Calculated properties

formula; space group; theory; cell volume per atom [Å³ per atom]
AlNi6V; P4/mmm, No. 123; r2SCAN+rVV10; 11